Calculations on HgZnSe2 (space group P-4m2) (T/K = 300) with r²SCAN+rVV10 yield a κ_L along a of 1.7 W/mK, a lattice thermal conductivity κ_l in the b direction of 1.7 W/mK and a c-axis lattice thermal conductivity of 0.90 W/mK.
With DFT (r2SCAN), we obtain for BaAl(BO3)F2 (space group P-62c) (T/K = 300) a phonon thermal conductivity (κ_ph) of 3.1 W/mK, a lattice thermal conductivity without isotope scattering of 3.1 W/mK, a phonon thermal conductivity for a grain size of 100 nm of 2.5 W/mK, a phonon thermal diffusivity of 1.3 mm²/s, an isochoric heat capacity Cv of 2.37 MJ/(m³ K) and a heat-capacity-weighted anharmonic linewidth-to-frequency ratio in percent of 2.2.